DFT-PBEsol gives GaIrFeTi (space group #216) a lowest q = 0 optical phonon frequency ν<sub>opt</sub> (minus sign if imaginary) of 210.7 cm^-1.